r2SCAN meta-GGA gives C11b molybdenum digermanide a magnitude of e²qQ/h at the Ge site of 3.24 MHz and a highest Ge NQR frequency of 0.540 MHz. r2SCAN meta-GGA predicts that ZrZnGe (space group P4/nmm, #129) has a magnitude of e²qQ/h at the Zn site of 6.19 MHz, a highest Zn NQR frequency of 1.86 MHz, a V<sub>zz</sub> at the Ge nucleus of 7.84 ×10²¹ V/m², a η of the EFG at Ge of 0.00, a magnitude of e²qQ/h at the Ge site of 37.2 MHz and a highest Ge NQR frequency of 6.19 MHz. r2SCAN meta-GGA predicts that Nb2CoRu5B2 (space group P4/mbm) has a magnitude of e²qQ/h at the Co site of 18.8 MHz, a highest Co NQR frequency of 4.03 MHz, a V<sub>zz</sub> at the B nucleus of 0.23 ×10²¹ V/m², a η of the EFG at B of 0.51, a magnitude of e²qQ/h at the B site of 0.221 MHz and a highest B NQR frequency of 0.115 MHz. r2SCAN meta-GGA predicts that VAsTe (space group Immm, #71) has a magnitude of e²qQ/h at the As site of 70.3 MHz, a highest As NQR frequency of 35.2 MHz, a V<sub>zz</sub> at the Te nucleus of -7.57 ×10²¹ V/m² and a η of the EFG at Te of 0.82. r2SCAN+rVV10 predicts that KHgInCl6 (space group P-31c) has a magnitude of e²qQ/h at the In site of 7.04 MHz, a highest In NQR frequency of 1.17 MHz, a V<sub>zz</sub> at the Cl nucleus of -10.8 ×10²¹ V/m², a η of the EFG at Cl of 0.64, a magnitude of e²qQ/h at the Cl site of 21.2 MHz and a highest Cl NQR frequency of 11.3 MHz. r2SCAN meta-GGA gives ordered Hf<sub>2</sub>CTe<sub>0.5</sub>S<sub>0.5</sub> (space group P-6m2, #187) a magnitude of e²qQ/h at the S site of 3.49 MHz and a highest S NQR frequency of 1.75 MHz. r2SCAN meta-GGA gives Mg<sub>2</sub>Ni<sub>2</sub>AgZn<sub>5</sub> (space group P4/mbm, #127) a magnitude of e²qQ/h at the Ni site of 4.24 MHz, a highest Ni NQR frequency of 2.23 MHz, a V<sub>zz</sub> at the Ag nucleus of -1.30 ×10²¹ V/m² and a η of the EFG at Ag of 0.00. r2SCAN meta-GGA gives NaAl(PO4)F (space group C2/c) a magnitude of e²qQ/h at the Al site of 4.82 MHz, a highest Al NQR frequency of 1.35 MHz, a V<sub>zz</sub> at the P nucleus of -0.65 ×10²¹ V/m², a η of the EFG at P of 0.93, a V<sub>zz</sub> at the F nucleus of 10.3 ×10²¹ V/m² and a η of the EFG at F of 0.32.